Computed values

tetragonal Hf3MnIr2 (space group No. 123), (110)-oriented surface, 4.6 Å film by HSE -> net magnetic moment 0.5 μB/atom